Calculated properties

With r2SCAN meta-GGA, we obtain for an O vacancy near the interface of amorphous HfO2 on amorphous Al2O3 (0.9 Å into the amorphous HfO2 from interface 1, at a site bonded to 1 Al + 2 Hf) (remark: one site in one model; a metastable level in HSE06; a nearby site is lower; a lower state of another sort isn't counted; the same calculation in HSE06 missed its lab check) a transition level above valence band of amorphous HfO2 (+1/0) of 2.46 eV.